Computed values

HSE06 on r2SCAN geometries gives an In atom (bonded to 6 O; 3.84 Å from the defect) at an O vacancy holding one H (charge +1; as H on metal; the missing O was bonded to 1 In and 3 Ga; nearest metals Ga at 2.0 Å, Ga at 2.3 Å, Ga at 2.4 Å, In at 2.5 Å and Ga at 3.7 Å) in amorphous InGaZnO4 (remark: such values missed their lab check, which had only other elements; a learned potential made the glass) a nuclear quadrupole interaction constant C_Q(¹¹⁵In) of -197 MHz.
LAK on r2SCAN geometries gives an In atom (bonded to 6 O at 2.07 to 2.27 Å) in amorphous In2O3 (a-In2O3) (quenched sample no. 3, free of defects) (remark: such values missed their lab check, which had only other elements; a learned potential made the glass) a nuclear quadrupole interaction constant C_Q(¹¹⁵In) of -146 MHz.
LAK on r2SCAN geometries predicts that an In atom (bonded to 4 O; 3.20 Å from the defect) at interstitial H (charge +1; as a hydroxyl; nearest metals Zn at 2.5 Å, In at 2.7 Å, In at 2.8 Å, In at 3.2 Å and In at 3.2 Å) in amorphous In-Ga-Zn-O (In:Ga:Zn = 2:1:1) (remark: such values missed their lab check, which had only other elements; a learned potential made the glass; the sign means little, as η is near 1) has a nuclear quadrupole interaction constant C_Q(¹¹⁵In) of 226 MHz.
DFT-r2SCAN predicts that an In atom (bonded to 5 O; 2.47 Å from the defect) at an O vacancy holding one H (charge -1; as H on metal; the missing O was bonded to 3 In and 1 Zn; nearest metals In at 1.7 Å, Zn at 2.1 Å, In at 2.5 Å, In at 2.6 Å and In at 3.4 Å) in amorphous In-Ga-Zn oxide (In:Ga:Zn = 5:1:3) (remark: such values missed their lab check, which had only other elements; a learned potential made the glass; it may ionize in a larger cell; metals trap two of the electrons, and in HSE06 such forms are almost never as stable as charge +1) has a nuclear quadrupole interaction constant C_Q(¹¹⁵In) of 190 MHz and an EFG tensor asymmetry of 0.86.
HSE06 on r2SCAN geometries predicts that an In atom (bonded to 5 O; to 6 O without the defect; 3.18 Å from the defect) at interstitial H (charge +1; as a hydroxyl; nearest metals Ga at 2.5 Å, In at 2.7 Å, Ga at 2.9 Å, Ga at 3.2 Å and In at 3.2 Å) in non-crystalline In-Ga oxide of metal composition In:Ga = 3:1 (remark: such values missed their lab check, which had only other elements; a learned potential made the glass) has a nuclear quadrupole interaction constant C_Q(¹¹⁵In) of -209 MHz.
LAK on r2SCAN geometries gives an In atom (bonded to 6 O at 2.16 to 2.24 Å) in amorphous In-Ga-Zn-O (In:Ga:Zn = 4:2:3) (quenched sample no. 3, free of defects) (remark: such values missed their lab check, which had only other elements; a learned potential made the glass) a nuclear quadrupole interaction constant C_Q(¹¹⁵In) of -110 MHz.
r2SCAN with semicore states gives an In atom (bonded to 6 O at 2.11 to 2.28 Å) in amorphous In-Ga-Zn-O (In:Ga:Zn = 2:2:1) (quenched sample no. 3, free of defects) (remark: such values missed their lab check, which had only other elements; a learned potential made the glass) a nuclear quadrupole interaction constant C_Q(¹¹⁵In) of 122 MHz.
HSE06 on r2SCAN geometries gives an In atom (bonded to 5 O and 1 H; to 6 O without the defect; 2.19 Å from the defect) at interstitial H (charge -1; as H on metal; nearest metals In at 1.9 Å, In at 2.2 Å, In at 2.6 Å, In at 3.2 Å and In at 3.3 Å) in amorphous In-Ga-Zn oxide (In:Ga:Zn = 10:1:1) (remark: such values missed their lab check, which had only other elements; a learned potential made the glass; usually not the lowest form at this charge) a nuclear quadrupole interaction constant C_Q(¹¹⁵In) of -269 MHz.
LAK on r2SCAN geometries predicts that an In atom (bonded to 4 O; 3.46 Å from the defect) at an O vacancy (charge 0; the missing O was bonded to 4 In; nearest metals In at 2.0 Å, In at 2.1 Å, In at 2.3 Å, In at 2.4 Å and In at 3.5 Å) in non-crystalline In-Zn oxide of metal composition In:Zn = 5:1 (remark: such values missed their lab check, which had only other elements; a learned potential made the glass; it may ionize in a larger cell) has a nuclear quadrupole interaction constant C_Q(¹¹⁵In) of 290 MHz.
HSE06 on r2SCAN geometries predicts that an In atom (bonded to 5 O; 3.94 Å from the defect) at an O vacancy (charge +2; the missing O was bonded to 1 In and 3 Zn; nearest metals Zn at 2.0 Å, Zn at 2.0 Å, Zn at 2.3 Å, In at 2.7 Å and In at 3.3 Å) in non-crystalline In-Zn oxide of metal composition In:Zn = 2:1 (remark: such values missed their lab check, which had only other elements; a learned potential made the glass) has a nuclear quadrupole interaction constant C_Q(¹¹⁵In) of -287 MHz.
LAK on r2SCAN geometries predicts that an In atom (bonded to 6 O; 2.25 Å from the defect) at an O vacancy holding one H (charge -1; as H on metal; the missing O was bonded to 1 In, 2 Ga and 1 Zn; nearest metals Ga at 1.8 Å, In at 2.0 Å, In at 2.2 Å, Zn at 2.5 Å and In at 3.2 Å) in amorphous In-Ga-Zn-O (In:Ga:Zn = 1:2:1) (remark: such values missed their lab check, which had only other elements; a learned potential made the glass; the structure isn't a minimum in HSE06; metals trap two of the electrons, and in HSE06 such forms are almost never as stable as charge +1) has a nuclear quadrupole interaction constant C_Q(¹¹⁵In) of -131 MHz.
DFT-r2SCAN gives an In atom (neighbours O at 2.10, 2.15, 2.19, 2.30, 2.36 and 2.38 Å; nearest metal Zn at 3.07 Å; 2.57 Å from the defect) at interstitial H (charge +1; as a hydroxyl; nearest metals Zn at 2.5 Å, In at 2.6 Å, In at 2.7 Å, In at 3.1 Å and Ga at 3.2 Å) in amorphous In-Ga-Zn-O (In:Ga:Zn = 5:1:6) (remark: such values missed their lab check, which had only other elements; a learned potential made the glass) a nuclear quadrupole interaction constant C_Q(¹¹⁵In) of 180 MHz and an EFG tensor asymmetry of 0.70.
DFT-r2SCAN gives an In atom (bonded to 5 O at 2.04 to 2.18 Å) in amorphous In-Ga-Zn-O (In:Ga:Zn = 3:1:2) (quenched sample no. 5, free of defects) (remark: such values missed their lab check, which had only other elements; a learned potential made the glass) a nuclear quadrupole interaction constant C_Q(¹¹⁵In) of -187 MHz and an EFG tensor asymmetry of 0.29.